crystal; system; theory; remark; E_seg relative to a substitutional site in bulk HfO2 (negative if bound) [eV]
Y substituting for Hf at the (011) twin boundary in monoclinic HfO2; substituting on the most open Hf site, charge -1, one solute atom per 1.13 nm²; r²SCAN; "not checked against measurements; no finite-size charge correction; the two grains differ in potential"; -0.68